Simulation summary

CrMoO3 (#148) by r2SCAN+U → nearest neighbours (Cr–O) 1.97 Å, nearest neighbours (Mo–O) 2.11 Å
SrMo2O4(AsO4)2 (#14) by r2SCAN → nearest neighbours (As–O) 1.68 Å, nearest neighbours (Mo–O) 1.70 Å, nearest neighbours (Sr–O) 2.56 Å
KLiZnO2 (#12) by r2SCAN → nearest neighbours (Li–O) 1.91 Å, nearest neighbours (Zn–O) 1.96 Å, nearest neighbours (K–O) 2.82 Å
IrP2O7 (P-1) by r2SCAN → nearest neighbours (P–O) 1.50 Å, nearest neighbours (Ir–O) 1.96 Å
copper(II) oxide (CuO) (#131) by r2SCAN → nearest neighbours (Cu–O) 1.94 Å
rhodonite (CaMn4Si5O15) by r2SCAN+U → nearest neighbours (Si–O) 1.59 Å, nearest neighbours (Mn–O) 1.98 Å, nearest neighbours (Ca–O) 2.31 Å
BaMgPF (#129) by r2SCAN → nearest neighbours (Mg–P) 2.60 Å, nearest neighbours (Ba–F) 2.64 Å
BaCr(PO4)2 (#12) by r2SCAN+U → nearest neighbours (P–O) 1.51 Å, nearest neighbours (Cr–O) 1.84 Å, nearest neighbours (Ba–O) 2.77 Å